Crystal & Symmetry & Method & Remark & Mixing energy relative to TaTe4I and TaTe4Cl in the P-1 structure [meV per atom] \\
\hline
triclinic Ta2Te8ICl & P1 & HSE06+D3(BJ) & doubtful: it includes the strain energy of another functional's geometry & 7.229 \\